gas-phase ion-pair formation e⁻ + InMe(NEtMe) → In(NEtMe)⁺ + CH3⁻ + e⁻
functional: r²SCAN-D4//ωB97X-D3(BJ)
remark: not checked against measurements
thermochemical threshold at 0 K: 7.59 eV

silicon (100)-(2×1) surface with one NH₂ group and one hydrogen atom per dimer and the groups lined up on one side of the row, band of the Si-N stretch of NH2 bonded to Hf and Si (one mode per cell) at the reacting site after the step N-H* + HfCl4 → N-HfCl3* + HCl, 1.2 nm² cell
functional: r²SCAN+rVV10
remark: the product may have lower forms
avg. bond length (stretching bonds): 1.832 Å
longitudinal Cartesian force constant between the bonded atoms: 11.7 eV/Å²
proportion of the band due to the named motion: 57 %

two-atom system of uncharged Be and S in free space, lowest electronic state found, relative to the separate atoms
functional: scalar-relativistic CCSD(T)
remark: not checked against measurements
interaction energy at a separation of 0.8 Å: 49.51 eV
interaction energy at a separation of 0.9 Å: 33.38 eV
interaction energy at a separation of 1 Å: 21.50 eV
interaction energy at a separation of 1.1 Å: 12.61 eV
interaction energy at a separation of 1.2 Å: 6.331 eV
interaction energy at a separation of 1.3 Å: 2.158 eV

bilayer-stepped 4H-SiC(000-1), otherwise H-saturated, reaction SiH2Cl2(g) → SiHCl2* + H* (dissociative adsorption; SiHCl2 goes to the Si atom and H to the C atom) at an atom of a step's edge and the lower terrace's nearest (bare Si and bare C), 2.62 nm² cell
functional: r²SCAN+rVV10
Si-Si internuclear distance across the new bond in the optimized product structure: 2.41 Å
H-C internuclear distance across the new bond in the optimized product structure: 1.10 Å

wurtzite-structure GaN containing 25 at.% calcium and 25 at.% hafnium relative to total cations, stress-free, one quasi-random Ga24Ca12Hf12N48 cell
functional: hybrid DFT (HSE06)
remark: not checked against measurements
piezoelectrically stiffened longitudinal sound velocity along the c axis: 5.54 km s⁻¹

non-crystalline In-Ga oxide of metal composition In:Ga = 3:1, O atom (neighbours Ga at 1.91 Å (which has 5 O), In at 2.15 Å (5 O), In at 2.20 Å (5 O), In at 2.51 Å (6 O); 2.63 Å from the defect) at an O vacancy (charge +1; the missing O was bonded to 3 In and 1 Ga; nearest metals In at 2.1 Å, In at 2.1 Å, Ga at 2.4 Å, In at 2.6 Å and In at 3.6 Å)
functional: DFT (r2SCAN)
remark: not checked against measurements; a learned potential made the glass; it may ionize in a larger cell; this form is never the stable one in HSE06
one-third of the trace of the ¹⁷O hyperfine tensor: -47.2 MHz
¹⁷O HFC tensor principal value of least magnitude: -39.6 MHz
intermediate-magnitude principal component of the oxygen-17 hyperfine interaction: -39.6 MHz
principal value of A(¹⁷O) with the largest magnitude: -62.3 MHz

bixbyite indium oxide in Ia-3, defect pair of a molybdenum-for-indium substitution and a carbon-for-oxygen substitution (Mo_In–C_O), charge +3, C1 symmetry, local vibrational mode: the highest of 2, an asymmetric O-C-Mo stretch
functional: DFT (r2SCAN)
fractional contribution of the defect's carbon atom to the kinetic energy of the mode: 0.74
fractional contribution to the kinetic energy of the mode from one oxygen atom located 1.33 Å from the defect carbon: 0.25
angle between ⟨100⟩ and the displacement of the defect C atom: 26 degrees

reaction Ni(CH₂CHCH₂)₂(g) + Si₂H₆(g) → Ni(CH₂CHCH₂)(SiH₃)(g) + SiH₃CH₂CHCH₂(g)
functional: PBE0-D3(BJ)//ωB97X-D3(BJ)
remark: not checked against measurements; the saddle lies below the separated products
ΔH‡ (298 K, singlet path, vs. separated reactants): 12.8 kJ mol⁻¹

a single W adatom on one layer of pseudomorphic Ag on Ru(0001)
functional: transition-state theory on RPBE with r²SCAN+rVV10's prefactor
remark: not checked against measurements; the adatom is metastable, as it's lower once it enters or rearranges the surface; the added element's arrangement is assumed; only a scale, as the barrier is under 3 kT
hopping rate per path in the easiest direction at 25 °C: 4.9e+11 s⁻¹
hopping rate per path in the easiest direction at 100 °C: 5.7e+11 s⁻¹
hopping rate per path in the easiest direction at 250 °C: 6.7e+11 s⁻¹
hopping rate per path in the easiest direction at 400 °C: 7.4e+11 s⁻¹

oxygen-vacancy–nitrogen complex near the interface of an amorphous Al₂O₃ film on amorphous InGaZnO₄, 2.0 Å into the amorphous Al2O3 from interface 2
functional: DFT (r2SCAN)
remark: one site in one model; a lower structure may be missing; not checked against measurements
binding energy Eb referenced to an isolated N atom, positive for a bound state, for the Fermi level at the conduction band minimum of amorphous InGaZnO₄: 2.78 eV

two-atom system of uncharged Si and La in free space, lowest electronic state found, the interaction energy over the bare nuclei's repulsion
functional: scalar-relativistic r²SCAN
remark: not checked against measurements; r2SCAN's free La atom has a configuration that isn't the lowest in CCSD(T)
screening function at an interatomic distance of 1.6 Å: 0.00160
screening function at an interatomic distance of 1.8 Å: 0.000470
screening function at an interatomic distance of 2 Å: -0.000165
screening function at an interatomic distance of 2.2 Å: -0.000498

the gas-phase reaction Ir(EtCp)(CO)2 → Ir(EtCp)(CO) + CO
functional: ωB97M-V//PBE0-D3(BJ)
remark: not checked against measurements; a ground state's spin is unsure
ΔH_rxn at 298 K: 271.1 kJ mol⁻¹

gas-phase reaction MoO2Br2 + cyclo[NHSiH2NHSiH2] → MoO2(cyclo[NSiH2NHSiH2])Br + HBr, second reactant: a molecular model of a silazane ring of two Si; surface modeled: silicon nitride
functional: ωB97X-D3(BJ)
r_Mo–N (new bond in product 1): 1.89 Å
Mayer's bond order for the new molybdenum-nitrogen bond in the first-listed product: 1.00
Hirshfeld stockholder charge on the first product's molybdenum atom: 0.89 e
new H–Br bond length in the second product: 1.42 Å
Mayer bond order between the newly bonded H and Br atoms in the second product: 0.99

hydroxylated monoclinic HfO2(-111), with 2.3 terminal OH and 2.3 bridging OH per nm², reaction O-MoO2Cl* + H2O → O-MoO2(OH)* + HCl (co-reactant's ligand exchange; following O-H* + MoO2Cl2 → O-MoO2Cl* + HCl; the grafted Mo is bonded to two O of the surface), 1.31 nm² cell
functional: r²SCAN+rVV10
remark: this method missed its lab check on barriers; a higher saddle may lie on the way; the barrier may be largely the molecule's release from another site
activation energy from the adsorbed state: 1.77 eV
ΔETS with reactants at infinite separation as reference: 0.30 eV
activation energy of the reverse reaction starting from the adsorbed products: 0.30 eV

indium and tantalum co-doped tetragonal-phase HfO₂ (P42/nmc), at 6.25% and 6.25% of cation sites, respectively, stress-free, one quasi-random Hf28In2Ta2O64 cell
functional: DFT (LDA)
remark: the same calculation in r2SCAN+rVV10 missed its lab check; the tetragonal cell is distorted, and is tetragonal only on average
mean static dielectric constant at fixed strain: 49.6
minimum principal value of the static relative permittivity tensor at fixed strain: 18.9
middle principal static relative permittivity at fixed strain: 59.2
largest principal static dielectric constant at fixed strain: 70.8

Chevrel-phase AgMo₆S₈, r2SCAN structure
functional: r²SCAN with spin–orbit coupling
specific Sharvin conductance, (0001) plane: 0.233 ×10¹⁵ S/m²
specific Sharvin conductance, (10-10) plane: 0.196 ×10¹⁵ S/m²
specific Sharvin conductance, (11-20) plane: 0.196 ×10¹⁵ S/m²
specific Sharvin conductance, (10-11) plane: 0.204 ×10¹⁵ S/m²

an adlayer of CH3O on Si-terminated Mo3Si(110), 1.35 nm² cell
functional: RPBE//rev-vdW-DF2
remark: not checked against measurements; the surface itself rearranges; at best metastable in rev-vdW-DF2; may be far too high, as forms that rebuild the surface were set aside
adlayer energy of formation normalized per adsorbate, 13.3 adsorbates per nm², reference gases CH₄, H₂O and H₂: 2.12 eV
adlayer energy of formation normalized per adsorbate, 14.0 adsorbates per nm², reference gases CH₄, H₂O and H₂: 2.40 eV

reaction [Hf(OH)₄(H₂O)₂] + H₃PO₄ ⇌ [Hf(HPO₄)(OH)₂(H₂O)₃] + H₂O in aqueous solution, ligand, in any protonation state: phosphate
functional: PBE0-D3(BJ)/SMD//B3LYP-D4 with no outer waters
remark: not checked against measurements, and ωB97M-V/SMD's mean absolute error on binding constants is 8.1 log units
log_10 K (25 °C): 10.4

gas-phase reaction [AlCl2(OAc)]2 → 2 AlCl2(OAc)
functional: a collision-limit estimate on r²SCAN-D4//PBE0-D3(BJ)
remark: not checked against measurements
common logarithm of an upper bound on the high-pressure-limit rate constant in s⁻¹ at 200 °C: 3.2
common logarithm of an upper bound on the high-pressure-limit rate constant in s⁻¹ at 300 °C: 6.1
common logarithm of an upper bound on the high-pressure-limit rate constant in s⁻¹ at 400 °C: 8.2

amorphous In-Ga-Zn oxide (In:Ga:Zn = 1:2:1), O atom (bonded to 1 In, 2 Ga and 1 Zn; 2.88 Å from the defect) at an O vacancy (charge +2; the missing O was bonded to 3 Ga; nearest metals Ga at 2.5 Å, Ga at 2.7 Å, Ga at 3.3 Å, Zn at 3.3 Å and Zn at 3.4 Å)
functional: HSE06 on r²SCAN geometries
remark: such values missed their lab check; a learned potential made the glass; includes a lasting rearrangement of the glass; the sign means little, as η is near 1
¹⁷O quadrupolar coupling constant C_Q: -3.22 MHz

amorphous InGaZnO₄ with a surface OH density of 6.9 nm⁻², intact adsorbed SiCl4, coverage 0.86 per nm²
functional: r²SCAN on r²SCAN+rVV10 geometries
remark: one small patch, and a learned potential made the glass; the surface is metastable, as it has a lower form; at best metastable, as a reacted form is lower
adsorbate-induced vacuum level shift relative to the adsorbate-free surface: 0.75 eV

gas-phase dissociative ionization e⁻ + MgCp(NHMe) → MgCp⁺ + NHMe + 2 e⁻
functional: r²SCAN-D4//ωB97X-D3(BJ)
remark: not checked against measurements
thermochemical threshold at 0 K: 9.50 eV

bare cubic TaN(100), distorted, reaction Ru(dmpd)2 → C14H21Ru* + H* (by C-H scission, on the surface's metal atoms; Ru(dmpd)2 = bis(2,4-dimethylpentadienyl)ruthenium), 1.54 nm² cell
functional: RPBE//r²SCAN+rVV10
remark: not checked against measurements; its electronic state is in doubt; other bonds change too; the ideal slab's distortion is peculiar to this cell
E(adsorbed products) − E(separated reactants): -1.89 eV

two-atom system of uncharged Be and As in free space, lowest electronic state found, the interaction energy over the bare nuclei's repulsion
functional: scalar-relativistic r²SCAN
remark: not checked against measurements
screening function at an interatomic distance of 1.4 Å: 0.00349
screening function at an interatomic distance of 1.5 Å: 0.00177
screening function at an interatomic distance of 1.6 Å: 0.000510
screening function at an interatomic distance of 1.8 Å: -0.000930
screening function at an interatomic distance of 2 Å: -0.00151

a-In-Zn-O (In:Zn = 1:1) containing an H_i defect, Fermi level at the conduction band minimum, against ½H2
functional: DD-PBE0
remark: a learned potential made the glass; not checked against measurements; some of its traps are shallow in r2SCAN, and may ionise in a larger cell
std. dev. of formation energy over sites, q = -1: 0.55 eV
formation energy standard deviation across sites (charge -1, -1 state restricted to the hydride): 0.36 eV

OH-terminated amorphous Al₂O₃ (7.2 OH nm⁻²), tricarbonyl(cycloheptatriene)molybdenum adsorbed on a full inhibitor layer of butylphosphonic acid (bound by BuPO3H2 + OH* → PC4H10O3* + H2O; 5.4 per nm²), 1.11 nm² cell
functional: transition-state theory on HSE06-D3(BJ)//r²SCAN+rVV10
remark: not checked against measurements; one patch of a glass that a learned potential made; the reference layer relaxed to a lower form; the slab has a lower form; with estimated vibrations
Arrhenius activation energy of molecular desorption at 250 °C: 0.60 eV
log10[k_des,mol (s⁻¹)] at 150 °C: 10.7
log10[k_des,mol (s⁻¹)] at 250 °C: 12.1
log10[k_des,mol (s⁻¹)] at 350 °C: 13.0

non-crystalline In-Zn oxide of metal composition In:Zn = 1:2, O atom (bonded to 3 In and 1 Zn; 3.14 Å from the defect) at an O vacancy (charge 0; the missing O was bonded to 4 In; nearest metals In at 1.7 Å, In at 1.8 Å, In at 2.5 Å, Zn at 2.9 Å and In at 2.9 Å)
functional: LAK on r²SCAN geometries
remark: such values missed their lab check; a learned potential made the glass; includes a lasting rearrangement of the glass
¹⁷O quadrupolar coupling constant C_Q: 2.32 MHz

gas-phase ion-pair dissociation e⁻ + HNC → CN⁻ + H⁺ + e⁻, parent molecule: hydrogen isocyanide
functional: ωB97M-V//ωB97X-D3(BJ)
remark: not checked against measurements
thermochemical threshold at 0 K: 14.39 eV

La-doped m-Hf₀.₅Zr₀.₅O₂ (P21/c), 6.25 cat% La, with 1.56% compensating O vacancies, clamped to the polar phase's (111) plane at +1% biaxial strain, in its own lowest orientation, one quasi-random Hf15Zr15La2O63 cell
functional: HSE06 on r²SCAN+rVV10 geometries
remark: not checked against measurements
highest occupied state relative to that of the polar Pca2_1 film (anion alignment): -0.06 eV
conduction band minimum relative to that of the polar Pca21 film (aligned at the anions): -0.03 eV

sinoite (disilicon dinitride oxide), titanium-for-silicon substitution (Ti_Si), charge -1, spin 1/2, about C1 symmetry, nucleus: Si with 1 O at 1.63 Å and 3 N at 1.67 to 1.74 Å, 3.01 Å from the atom with the most spin
functional: DD-PBE0 on HSE06 geometries
remark: the isotropic part lacks core polarization
isotropic ²⁹Si hyperfine parameter A_iso: -29.4 MHz
axial component b of the ²⁹Si hyperfine tensor (A∥ = a + 2b): -1.48 MHz

step Ni(CH₃N(CH₂)CH₂CH₂N(CH₃)CH₃)* → Ni* + CH₃N(CH₂)CH₂CH₂N(CH₃)CH₃* on the Al/Ni-terminated NiAl(110) surface
functional: harmonic transition-state theory on r²SCAN+rVV10//rev-vdW-DF2
remark: the same calculation in rev-vdW-DF2 missed its lab check on barriers; the saddle has no imaginary mode on a rigid slab; DFT didn't follow the whole path
log10(kf/s⁻¹) at 200 °C: 2.9
log10(kf/s⁻¹) at 300 °C: 4.6
log10(kf/s⁻¹) at 400 °C: 5.8
log10 of the site-normalized backward rate constant in s⁻¹ at unit coverages, 300 °C: 10.3

dissociation of HOCl into ClO and H in the gas phase
functional: PBE0-D3(BJ)//ωB97X-D3(BJ)
remark: not checked against measurements
ΔE_diss(0 K): 3.81 eV